Calculated properties

r2SCAN+U predicts that tetragonal NbFeMg₃₀O₃₂ (P4/mmm) has a mean atomic volume of 9.4 Å³ per atom.
r2SCAN+rVV10 gives CaLa2I6 (C2/m) a La spin moment magnitude (with SOC) of 0.41 Bohr magnetons.
r2SCAN gives NiZrGe half-Heusler an electron band mass of 0.69 m_e.
r2SCAN gives tetragonal Sc₂CaBaF₁₀ (I4/mmm) a calculated direct band gap of 6.76 eV.